formula  space group  case  functional  remark  formation energy from the elements [eV atom⁻¹]  measured
Na2LiTlTe3  P4/mmm  -  PBEsol  -  -0.50  -
Bi4TeS3Se2  P2/m  -  MACE-MPA-0+D3(BJ) (machine-learned potential)  -  -0.39  -
Sc3SN2  Immm  -  PBE  -  -1.79  -
Rb3Ag2AuC6N6  P-1  -  PBE  -  -0.10  -
Ni2SiGe  Pmc21  -  RPBE  doubtful: it includes the strain energy of another functional's geometry  -0.35  -
MgCd3Zn2O6  Cm  -  MACE-MPA-0 (machine-learned potential)  -  -1.47  -
β-indium monoselenide  -  2D form, 1 ML  PET-MAD-S 1.6+D3(BJ) (machine-learned potential)  -  -0.61  -
AuCuSn2  P-3m1  -  PBE  -  -0.12  -
lithium cyanamide (Li2CN2)  I4/mmm  -  MS2  doubtful: it includes the strain energy of another functional's geometry  -0.65  -
Al3BN4  -  sheet  r2SCAN+D4  doubtful: it includes the strain energy of another functional's geometry  -0.94  -
α-gallium oxide  R-3c  -  LDA  doubtful: it includes the strain energy of another functional's geometry  -2.19  Ga2O3 (β, monoclinic, C2/m): formation enthalpy -1089.1 kJ/mol
Cs2Pd3Se4  Fmmm  -  PBEsol  -  -0.74  -
Al3P2As  C222  -  PBE  -  -0.58  -
W4S3Te5  Cm  -  SCAN  doubtful: it includes the strain energy of another functional's geometry  -0.27  -
BST50 (BaSrTi2O6)  I4mm  -  PBEsol  doubtful: it includes the strain energy of another functional's geometry  -3.20  -
In3AlGa2Zn3O12  Cm  -  PBE  -  -1.77  -
LuInO3  R-3  -  r2SCAN  -  -2.84  -
Cd4S3Te  Pmm2  -  PET-OMat-S (machine-learned potential)  -  -0.58  -
alpha-GeSe  Pnma  sheet, 1 layer  PET-OMat-S (machine-learned potential)  doubtful: it includes the strain energy of another functional's geometry  -0.20  -
GeSiO4  P321  -  PBEsol  -  -2.27  -
Pd4Te3S5  R3  -  r2SCAN  doubtful: it includes the strain energy of another functional's geometry  -0.24  -
Mn2SiGe  P21  -  r2SCAN  doubtful: it includes the strain energy of another functional's geometry  -0.17  -
Cs3Mg3Br5Cl4  P-1  -  PBEsol  -  -1.90  -
In2Ga6P6SbAs  P1  -  PBEsol+D3(BJ)  doubtful: it includes the strain energy of another functional's geometry  -0.23  -
ScAl3N4  Cm  -  LDA  doubtful: it includes the strain energy of another functional's geometry  -1.76  -
In2GaAlAs4  Pmm2  -  LDA  -  -0.28  -
In4SnPb3  I-42m  -  optB88-vdW  doubtful: it includes the strain energy of another functional's geometry  0.09  -
double perovskite BYNO  -  -  PW91  doubtful: it includes the strain energy of another functional's geometry  -3.28  -
Mo2ReS6  Cm  -  LDA  doubtful: it includes the strain energy of another functional's geometry  -0.88  -
InP  P4/nmm  -  PBE+D3(BJ)  -  0.11  InP (F-43m): formation enthalpy -88.7 kJ/mol (298 K)
C14 Laves phase Mg2Cu3Si  -  -  PBEsol  -  -0.27  -
ZrVTeS7  P1  -  TPSS  doubtful: it includes the strain energy of another functional's geometry  -0.58  -